First-principles data

ScZr2Ga in P4/mmm by r²SCAN -> n(Sc 3d) per atom summed over filled states 1.8, mean energy of the filled scandium 3d states measured from the Fermi level -1.34 eV, n(Zr 4d) per atom summed over filled states 3.2, mean energy of the filled zirconium 4d states measured from the Fermi level -1.42 eV, n(Ga 4s) per atom summed over filled states 1.2, mean energy of the filled gallium 4s states measured from the Fermi level -6.71 eV
La6InSb in P4/mmm by r²SCAN -> CIE L* 84, CIELAB a* (+ red, − green) 1, CIE 1976 b* coordinate 8, metric chroma C*_ab 9